With SOGGA, we obtain for a two-dimensional (2D) nanosheet of monoclinic Mo2WS4Te2 (Cm) (1 layer) (remark: doubtful: it includes the strain energy of another functional's geometry) a formation energy per atom of -0.70 eV atom⁻¹.
Calculations on monoclinic W4S4Te3Se (Cm) with r2SCAN+D3(BJ) yield a formation energy per atom of -0.53 eV atom⁻¹.
With WC, we obtain for monoclinic Cs4TeSe5 (Cm) (remark: doubtful: it includes the strain energy of another functional's geometry) a formation energy per atom of -0.84 eV atom⁻¹.
With PET-OMat-S (machine-learned potential), we obtain for Ir4CuNi3 (Fmm2) a formation energy per atom of 0.04 eV atom⁻¹.
With PET-OMat-S (machine-learned potential), we obtain for monoclinic Cd2MgTe3 (Cc) a formation energy per atom of -0.60 eV atom⁻¹.
With PET-MAD-S 1.6 (machine-learned potential), we obtain for trigonal Lu2CAt2 (P-3m1) (remark: doubtful: it includes the strain energy of another functional's geometry) a formation energy per atom of -1.07 eV atom⁻¹.
Calculations on HfTiRh2Si2 (Pmn21) with PET-OMat-S (machine-learned potential) yield a formation energy per atom of -1.03 eV atom⁻¹.
With r²SCAN, we obtain for monoclinic Pd10VTa (C2/m) a formation energy per atom of -0.33 eV atom⁻¹.